Simulation summary

spinel O₄Sc₂Zn, electrons in the conduction band by HSE06 with spin–orbit coupling => highest power factor over relaxation time (300 K) 2.8 ×10¹⁰ W/(m K² s), highest power factor over relaxation time (600 K) 7.5 ×10¹⁰ W/(m K² s), highest power factor over relaxation time (900 K) 13 ×10¹⁰ W/(m K² s)
MgS₃Zn₂ in Cmc2₁, #36, free holes by HSE06 with spin–orbit coupling => highest power factor over relaxation time (with a coefficient of at least 100 microvolt per K, 300 K) 12 ×10¹⁰ W/(m K² s)
BeK₄P₂ in R-3m, #166, for T = 300 K by r2SCAN+rVV10 => cubic forces at classical thermal displacements percent of harmonic 23, four phonon percent of heat carrying phonons scattering 12, tunnelling percent of conductivity 9
HgO₇P₂Pd in C2/c, #15, electrons in the conduction band by HSE06 with spin–orbit coupling => highest power factor over relaxation time (300 K) 9.8 ×10¹⁰ W/(m K² s), highest power factor over relaxation time (600 K) 18 ×10¹⁰ W/(m K² s), highest power factor over relaxation time (900 K) 21 ×10¹⁰ W/(m K² s)
Ba₂CuP₃Zn₂ in P6₃/mmc, #194 by r2SCAN => rms displacement along one axis at 0 K (Ba) 0.038 Å, rms displacement along one axis at 0 K (Cu) 0.047 Å, rms displacement along one axis at 0 K (Zn) 0.048 Å, rms displacement along one axis at 0 K (P) 0.051 Å
X2-O₅Sc₂Si in C2/c, #15 by r2SCAN => static permittivity 13
Bi₂ClO₄Sm in P4/mmm, #123, for T = 600 K by r2SCAN => median speed (heat carriers along the best direction) 2.0 km/s, median lifetime (heat carriers along the best direction) 5.5 ps
C₅H₆LiN₃O₃ in P2₁/c, #14 by r2SCAN+rVV10 => highest phonon frequency 3759 cm-1, highest longitudinal phonon frequency at gamma 3759 cm-1, mean phonon frequency 1028 cm-1, Debye temperature of the mean phonon frequency 1973 K, widest phonon gap 1393 cm-1, zero point energy 191.2 meV/atom